First-principles data

Crystal  System  Method  Remark  Stable charge across the gap of Si [e]
oxygen vacancy (V_O) in the vicinity of the SiO₂/Si(111) interface  site in the amorphous SiO₂ film, 5.6 Å off interface 2, CN = 2 (Si)  DFT-r2SCAN  one site in one model; shallow levels aren't counted  0.00